DFT results

Crystal, Case, Method, Remark, γ_surf (mean of both faces) [J m-2], Relative energy ΔE referenced to monoclinic P21/c bulk [meV per cation], Bulk energy of the parent phase with respect to monoclinic P21/c bulk [meV per cation], Size of the vacuum-level shift from one face to the other [eV]
"slab model of the antipolar orthorhombic Pbca ZrO₂ (211) surface (free-standing, 5 cation layers)", "planes indexed in a 10.1 Å × 5.3 Å × 5.1 Å cell, no surface passivation, after in-plane cell relaxation, using pre-relaxation areas", r²SCAN+rVV10, not checked against measurements, 1.44, 430.2, 21.0, 0.00